{"formula": "molybdenite (molybdenum disulfide)", "sg": "P63/mmc", "case": "Mo-site In (In_Mo)", "xc": "r²SCAN+rVV10", "remark": "this charge state isn't settled", "shortest In–S bond length, q = -1 [Å]": 2.55, "indium displacement from the lattice site in the -1 charge state [Å]": 0.04}
{"formula": "hexagonal cadmium sulfide", "case": "Cd-site In (In_Cd)", "xc": "DD-RSH-CAM", "shortest In–S bond length, q = +1 [Å]": 2.48, "indium displacement from the lattice site in the +1 charge state [Å]": 0.01}
{"formula": "In-for-W substitution in a freestanding 2H-phase WS2 monolayer", "xc": "HSE06", "remark": "such sites, shapes and spins missed their lab check", "nearest-neighbor In–S distance in charge state +1 [Å]": 2.55, "net atomic charge of In from Bader analysis, charge state +1 [e]": 1.36, "nearest-neighbor In–S distance in charge state 0 [Å]": 2.56, "net atomic charge of In from Bader analysis, charge state 0 [e]": 1.39, "nearest-neighbor In–S distance in charge state -1 [Å]": 2.55, "net atomic charge of In from Bader analysis, charge state -1 [e]": 1.41}